First-principles data

Formula, Symmetry, Functional, Remark, Energy of mixing from WMo and WTa in the Ama2 structure [meV/atom]
MoTaW₂, Ama2, MS2, doubtful: it includes the strain energy of another functional's geometry, 8.322